First-principles data

When a freestanding sheet of SnSb2Te4 is calculated with revPBE+D3, the theoretical band gap is 0.72 eV. We ran AM05 on high-temperature tetragonal NbPO5 (-3% biaxial strain in the (001) plane) and found that its theoretical band gap is 3.45 eV. When RuCuAl2 [Cmmm] (-1% biaxial strain in the (100) plane) is calculated with SCAN, the theoretical band gap is 0.00 eV. When Fe3Pt intermetallic [#166] is calculated with DFT (LDA), the theoretical band gap is 0.00 eV. When Al3Co intermetallic [#221] is calculated with DFT-PBEsol, the theoretical band gap is 0.00 eV. As measured, CaTiO3 (perovskite, Pnma) has a band gap of 3.49 eV (commercial sample). We ran LAK on cubic perovskite CaTiO3 and found that its theoretical band gap is 2.50 eV. We ran DFT-PBEsol on Pt2Ag2AlAs [P4mm] and found that its theoretical band gap is 0.00 eV. We ran WC on LuAlO3 (lutetium aluminum oxide) [#148] and found that its theoretical band gap is 4.87 eV.